Calculated properties

Crystal, Space group, Theory, Result
Co6HfAs4, #187, DFT (r2SCAN), average Hf Bader charge 1.78 e; average Co Bader charge 0.09 e; average As Bader charge -0.58 e
HgMnO3, P-1, r2SCAN+U, average Hg Bader charge 1.10 e; average Mn Bader charge 2.00 e; average O Bader charge -1.03 e
In5ZnCa2, #139, DFT (r2SCAN), average Ca Bader charge 1.29 e; average Zn Bader charge -0.38 e; average In Bader charge -0.44 e
MnCrV3, #63, DFT (r2SCAN), average V Bader charge 0.42 e; average Cr Bader charge -0.37 e; average Mn Bader charge -0.89 e
BaPt2O4, I41/a, DFT (r2SCAN), average Ba Bader charge 1.64 e; average Pt Bader charge 1.17 e; average O Bader charge -0.99 e
IBrCl5, #5, r2SCAN+rVV10, average I Bader charge 1.49 e; average Br Bader charge 0.19 e; average Cl Bader charge -0.34 e
RbGaAl2Cl8, R-3, r2SCAN+rVV10, average Rb Bader charge 0.89 e; average Ga Bader charge 0.80 e; average Al Bader charge 2.46 e; average Cl Bader charge -0.83 e
LiNO3, R-3c, DFT (r2SCAN), average Li Bader charge 0.92 e; average N Bader charge 0.92 e; average O Bader charge -0.61 e
CoNi14As, Amm2, DFT (r2SCAN), average Co Bader charge 0.20 e; average Ni Bader charge 0.00 e; average As Bader charge -0.20 e
PrKP4O12, #15, DFT (r2SCAN), average K Bader charge 0.91 e; average Pr Bader charge 2.43 e; average P Bader charge 3.88 e; average O Bader charge -1.57 e
PbSrK2Cl6, #14, r2SCAN+rVV10, average K Bader charge 0.87 e; average Sr Bader charge 1.62 e; average Pb Bader charge 1.34 e; average Cl Bader charge -0.78 e
HgRb2O2, #139, DFT (r2SCAN), average Rb Bader charge 0.83 e; average Hg Bader charge 0.65 e; average O Bader charge -1.16 e
Re3U2Si5, #128, DFT (r2SCAN), average U Bader charge 1.47 e; average Re Bader charge -0.68 e; average Si Bader charge -0.18 e
VRb2Te2S, #2, r2SCAN+rVV10, average Rb Bader charge 0.80 e; average V Bader charge 1.31 e; average Te Bader charge -0.94 e; average S Bader charge -1.03 e
Hf4C2As, #63, DFT (r2SCAN), average Hf Bader charge 1.59 e; average C Bader charge -2.26 e; average As Bader charge -1.80 e
MgNbPd4, C2/m, DFT (r2SCAN), average Mg Bader charge 1.59 e; average Nb Bader charge 1.26 e; average Pd Bader charge -0.71 e
TiNiZnAl, F-43m, DFT (r2SCAN), average Ti Bader charge 1.29 e; average Ni Bader charge -1.59 e; average Zn Bader charge -1.00 e; average Al Bader charge 1.30 e
Mn2PtS6, C2/m, r2SCAN+rVV10, average Mn Bader charge 1.35 e; average Pt Bader charge 0.54 e; average S Bader charge -0.54 e
V2Ca6N6H, #148, DFT (r2SCAN), average Ca Bader charge 1.46 e; average V Bader charge 1.37 e; average N Bader charge -1.78 e; average H Bader charge -0.80 e
Rh6MgY5, #71, DFT (r2SCAN), average Y Bader charge 1.60 e; average Mg Bader charge 1.55 e; average Rh Bader charge -1.59 e
LiHSO4, #14, r2SCAN+rVV10, average Li Bader charge 0.91 e; average H Bader charge 0.66 e; average S Bader charge 4.10 e; average O Bader charge -1.42 e
PtPd2Ir, #99, DFT (r2SCAN), average Ir Bader charge 0.08 e; average Pd Bader charge 0.01 e; average Pt Bader charge -0.11 e
Tl2Cd2(SO4)3, P212121, DFT (r2SCAN), average Tl Bader charge 0.87 e; average Cd Bader charge 1.51 e; average S Bader charge 4.08 e; average O Bader charge -1.42 e
C6H4Br2O, #14, r2SCAN+rVV10, average C Bader charge 0.07 e; average H Bader charge 0.23 e; average O Bader charge -1.22 e; average Br Bader charge -0.07 e